rev-vdW-DF2 gives BH3 on acac-precovered Mo(110) (2.3 acac/nm²) (1.75 nm² cell, acac: acetylacetonate) (remark: this method missed its lab check on clean surfaces; the layer has a lower arrangement that the search missed; the clean surface's cell may differ in width) a coverage-induced change in adsorption energy from the clean surface (positive if weaker) of 0.03 eV.
DFT-PBEsol predicts that Pt_4 cluster on monolayer MoTe2 (unreacted on the surface) (remark: the same calculation in r2SCAN+rVV10 missed its lab check) has an energy of the heaped or upright form relative to the flat-lying form of -0.70 eV.
LAK with a full core hole on r²SCAN geometries predicts that the O atom (of those within 4 Å) whose 1s level changes most at an O vacancy (charge 0) in amorphous In-Ga-O with In:Ga = 3:1 (remark: such values missed their lab check; a learned potential made the glass; some sites may ionize in a larger cell; some sites aren't minima in HSE06; some sites include a lasting rearrangement of the glass) has a max E_centroid across 28 sites for O K-edge XAS (528–548 eV, 1 eV broadening, calibrated on the measured ZnO peak) of 539.16 eV, a 1σ of the O K-edge XANES centroid (N = 28 sites) of 0.36 eV, a centroid of the O K-edge X-ray absorption spectrum from 528 to 548 eV, broadened by 1 eV, aligned to the experimental peak of ZnO and averaged over the 10 O sites coordinated by 2 In and 1 Ga of 538.34 eV, a centroid of the O K-edge X-ray absorption spectrum from 528 to 548 eV, broadened by 1 eV, aligned to the experimental peak of ZnO and averaged over the 3 O sites coordinated by 2 In and 2 Ga of 538.54 eV and a centroid of the O K-edge X-ray absorption spectrum from 528 to 548 eV, broadened by 1 eV, aligned to the experimental peak of ZnO and averaged over the 3 O sites coordinated by 3 In and 1 Ga of 538.15 eV.
RPBE on r²SCAN geometries gives Mo diffusion by exchange with a vacancy in AlIr (space group #221) (substituting for Ir, as a complex with a vacant Ir site) (remark: the same calculation in r2SCAN missed its lab check; may not be converged with the cell's size; a structure wasn't relaxed in its final electronic state; an upper bound) an activation energy of diffusion at a fixed vacancy concentration of 4.75 eV.
ωB97X-D3(BJ) predicts that the transition state of the gas-phase abstraction Cu(Me-amd) + O → Cu(CH3NC(CH3)NCH2) + OH (triplet path; Me-amd: N,N'-dimethylacetamidinate) has an imaginary frequency magnitude of 1806 cm-1, a length of the additional Cu-O bond between the two reactants of 1.80 Å, a bond order (Mayer) of the additional Cu···O bonding interaction between the reactants of 0.96, a Hirshfeld partial charge summed over the first reactant's atoms of 0.43 e and an integrated spin density on the atoms of reactant 1 of 1.28.
DFT-r2SCAN predicts that Sb substituting for Si at the (114)[1-10] symmetric tilt grain boundary in C11b MoSi2 (substituting for Si 0.7 Å from the boundary plane, one solute atom per 0.81 nm²) (remark: not checked against measurements) has an impurity segregation energy with respect to a substitutional lattice site in bulk MoSi2 (negative if bound) of 0.05 eV.
RPBE//rev-vdW-DF2 predicts that the reaction Rh(CO)* → Rh* + CO* on Si-terminated MnP-type RhSi(011) (axes b < a < c) precovered with 15.2 Si per nm² (A = 1.58 nm²) (remark: this method puts whole depositions too far uphill; the surface itself rearranges) has a ΔEr (each adsorbed species calculated separately) of 1.41 eV.
transition-state theory on rev-vdW-DF2//r²SCAN+rVV10 predicts that the ligand transfer F* + SiHCl(CH3)2 → H* + SiFCl(CH3)2, which hands H to a top Zn atom (originally bonded to 5 F) on ZnF2 surface with (110) orientation (cell area 1.65 nm²) (remark: r2SCAN+rVV10 missed its lab check on barriers; a lower path may exist; the barrier may be largely the molecule's release from another site) has a base-10 logarithm of the forward rate per unoccupied site in s⁻¹, from the gas at 1 Torr, 150 °C of -4.5, a base-10 logarithm of the forward rate per unoccupied site in s⁻¹, from the gas at 1 Torr, 250 °C of -3.6, a base-10 logarithm of the forward rate per unoccupied site in s⁻¹, from the gas at 1 Torr, 350 °C of -3.0, a base-10 logarithm of the forward rate constant in s⁻¹ at 150 °C, with the adsorbed state as the initial state of -3.0, a base-10 logarithm of the forward rate constant in s⁻¹ at 250 °C, with the adsorbed state as the initial state of -0.2 and a base-10 logarithm of the forward rate constant in s⁻¹ at 350 °C, with the adsorbed state as the initial state of 1.8.
DFT-r2SCAN predicts that the C-vacancy pair (C_{i}–V_{Rh}) in Rh2Si (space group #62) (Rh vacancy at Wyckoff 4c, nearest Si neighbor at 2.39 Å) has a relaxation volume in a 192-site supercell of 4.6 Å^3, a shortest defect–Rh distance of 1.89 Å, a C–vacancy-centre distance of 1.90 Å and a QTAIM charge of the C defect atom of -1.05 e.
rev-vdW-DF2//r²SCAN+rVV10 predicts that NF3 adsorbed on hydroxylated monoclinic HfO2(001), with 7.6 bridging OH per nm² (coverage 0.95 per nm², intact) (remark: not checked against measurements; at best metastable, as a reacted form is lower in r2SCAN+rVV10) has an energy of adsorption, negative when adsorption is favorable of -0.23 eV.
B2GP-PLYP-D3(BJ)//ωB97X-D3(BJ) predicts that the gas-phase dissociative ionization e⁻ + Y(NH2)(NEtMe)2 → Y(NEtMe)2⁺ (rearranged) + NH2 + 2 e⁻ (remark: not checked against measurements) has a thermodynamic threshold (T = 0 K) of 8.96 eV.
r²SCAN+rVV10 gives a single Zr adatom on bare CoSi2(111), ending in a Si-Co-Si trilayer (remark: this method missed its lab check on barriers) a ΔE_hop, easy direction of 1.655 eV.
PBEsol on HSE06 geometries predicts that the Hf-Mg pair (HfAl–MgAl) in alpha-Al2O3 (charge +1, spin 1/2, about C1 symmetry, nucleus: Al with 6 O at 1.85 to 1.95 Å, 3.28 Å from the atom with the most spin) has a ∫(ρ↑ − ρ↓) dV over the atom's Voronoi cell of 0.000 electrons.
rev-vdW-DF2 gives the band of the bend of GeH bonded to three Ge (2 modes per cell) beside the reacting site before the step SiH2Cl2(g) → SiHCl2* + H* (at two bonded surface atoms (bare Ge and bare Ge)) on otherwise H-passivated (110) surface of Ge (simulation cell of 1.4 nm²) an intensity-weighted centroid of the harmonic frequencies of 547 cm-1.
DFT-PBEsol predicts that tantalum atoms randomly occupying tungsten lattice sites in WC (space group #187) (W-site fraction 24%, overall site fraction 11.8/100) has a root-mean-square displacement of atoms from their ideal lattice positions of 0.03 Å and a peak principal strain w.r.t. the perfect crystal of equal volume, any cell, error up to 2 percentage points of 0.3 %.
binary-encounter-Bethe (BEB) theory on G0W0 levels//ωB97X-D3(BJ) predicts that gaseous BrF2 (name: bromine difluoride) (remark: not checked against measurements) has a position of the maximum in the electron ionisation cross-section of 97 eV.
rev-vdW-DF2 with HSE06 band edges gives a Mg interstitial (Mg_{i}) in rhombohedral TiBaO3 (using elemental reference phases for the atomic chemical potentials) (remark: a lower state may be missing; not checked against measurements) a defect formation energy at mid-gap of 0.25 eV and a stable charge state q at midgap EF of 2 e.
DFT-r2SCAN gives an added calcium atom in borosilicate glass with B:Si = 4:15 (EF at midgap) (remark: not checked against measurements; the glass is a bond-switching model) a most stable charge state of 2 e.
r²SCAN+rVV10 predicts that a surface O atom (bonded to 3 Zn, and to Si of the adsorbate; 0.2 Å above the adsorbate-free surface's top heavy atom) beside reacted SiMe3Cl (split into C3H9Si (on O) and Cl (on Zn)) on bare wurtzite ZnO(10-10) (coverage 0.75 per nm²) (remark: other products may be lower) has a shortest O–Zn bond of 2.05 Å, a max. O-Zn bond distance of 2.10 Å and a surface–adsorbate O–Si bond length of 1.70 Å.
r²SCAN+rVV10 gives polar orthorhombic (Pca21) ZrO2 with Ga on 6.25% of the cation sites and compensating vacancies on 1.56% of the O sites (film orientation (001), biaxial strain -3%, one Zr30Ga2O63 SQS, switching path: uniform, polar ↔ spacer layer swap) an anion switching displacement relative to the cations (mean) of 0.519 Å and a path-averaged dynamical charge of the anion of -2.08 e.
r²SCAN with half a core hole predicts that an O atom (neighbours Ga at 1.88 Å (which has 4 O), Ga at 1.88 Å (4 O), Ga at 1.94 Å (4 O)) in amorphous In-Ga-O with In:Ga = 1:5 (quenched, defect-free, sample ID 5, 1 eV broadening applied, energy calibrant: measured ZnO peak) (remark: not checked against measurements; a learned potential made the glass) has an oxygen K-edge photoabsorption cross section at peak 1 of 3 of 1.05 Mb, a maximum cross-section σ_max of O K-edge absorption peak 2 of 3 of 1.25 Mb and an O K-edge XANES peak cross-section (peak 3 of 3) of 0.68 Mb.
r²SCAN+rVV10 predicts that a monolayer of SnS-type SnGeS2 whose upper sublayer holds Ge and S and whose lower sublayer holds Sn and S (in a form that is relaxed from a start with the two planes slid opposite ways, and the metals close together between the chalcogens, on the polar form's lattice) (remark: not checked against measurements) has a total energy with respect to the polar structure of 143.48 meV per 4-atom cell.
ωB97M-V//ωB97X-D3(BJ) predicts that the metathesis reaction TiHCl3 + SiH4 → TiH2Cl2 + SiH3Cl in the gas phase (remark: not checked against measurements; the saddle lies below the separated products) has an enthalpy of the singlet transition state relative to the separated reactants at 298 K of 95.6 kJ/mol.
r²SCAN on HSE06 geometries predicts that an As atom occupying a Ga lattice site (AsGa) in GaP (charge -1, spin 1/2, about C3v symmetry, nucleus: P with 4 Ga at 2.36 to 2.37 Å, 3.68 Å from the atom with the most spin, mean of 3 alike) has a ∫(ρ↑ − ρ↓) dV over the atom's Voronoi cell of 0.006 electrons.
G0W0@ωB97X-D3(BJ)//ωB97X-D3(BJ) predicts that gaseous Co(CO) (name: carbonylcobalt) (remark: not checked against measurements; spin-contaminated) has an electron binding energy of occupied level 7, numbered downward from the highest with degenerate levels taken together of 9.7 eV, an electron binding energy of occupied level 8, numbered downward from the highest with degenerate levels taken together of 15.2 eV, an electron binding energy of occupied level 9, numbered downward from the highest with degenerate levels taken together of 15.4 eV, an electron binding energy of occupied level 10, numbered downward from the highest with degenerate levels taken together of 18.6 eV and an electron binding energy of occupied level 11, numbered downward from the highest with degenerate levels taken together of 34.3 eV.
DFT-r2SCAN predicts that the Y-H pair (Y_{Hf}–H_{i}) in zircon-type HfSiO4 (ground-state configuration in each charge state) (remark: not checked against measurements) has a relaxation volume ΔV_rel of the 0 charge state of 9.8 Å^3, a biaxial strain coefficient of the formation energy, (001) plane, tensile strain positive, charge state q = 0 of -194 meV/%, a rate of change of the formation energy with uniaxial-stress tensile strain along [100], q = 0, lowest value over orientations of -114 meV/% and a strain derivative of the defect formation energy for uniaxial stress along [100] (tensile strain positive), charge state 0, maximum over defect orientations of -71 meV/%.
LAK on r²SCAN geometries gives substitutionally Te-doped InAlP2 (P-4m2, 3.12% of P sites, 6.8×10²⁰ cm⁻³) (periodically doped ordered alloy, neutral impurities, r2SCAN cell parameters from before doping, excluding SOC) (remark: not checked against measurements) a calculated Eg (undoped host) of 2.322 eV.
r²SCAN on r²SCAN+rVV10 geometries gives reacted Si2H6 (split into SiH2 (on N and Si), H (on Si) and SiH3 (on N and Si)) on bare β-Si3N4(0001) (coverage 0.67 per nm²) (remark: the surface is metastable, as it has a lower form; other products may be lower) a vacuum-level shift upon adsorption (vs. the adsorbate-free surface) of -0.53 eV.
rev-vdW-DF2 predicts that the band of the symmetric B-H stretch of BH2 bonded to B (one mode per cell) at the reacting site after the step Si-H* + B2H6 → Si-B2H5* + H2 on H-passivated Si(100)-2×1 surface made up of H–Si–Si–H dimers (simulation cell of 1.2 nm²) (remark: the product may have lower forms) has a mean bond distance of the stretching bonds of 1.198 Å.
r²SCAN+rVV10 predicts that an F atom (bonded to Si; F-Si 1.58 Å) of intact adsorbed SiF4 on bare, unpassivated (-111) surface of the monoclinic polymorph of ZrO2 (at a coverage of 0.75/nm²) (remark: at best metastable, as a reacted form is lower) has a vertical position with respect to the top non-H surface atom prior to adsorption of 2.8 Å.
HSE06 on r²SCAN geometries gives a Zn atom (bonded to 4 O at 1.94 to 2.02 Å) in amorphous In-Zn-O with In:Zn = 1:3 (melt-quench model no. 6, without defects) (remark: such values missed their lab check; a learned potential made the glass) a ⁶⁷Zn quadrupolar coupling constant C_Q of -13.4 MHz.
r²SCAN+rVV10 gives Ag on Al's site in Al4Sb3As (space group P-43m) (an ordered alloy) (remark: this charge state isn't settled) a silver Bader net charge at a total defect charge of 0 of -0.05 e.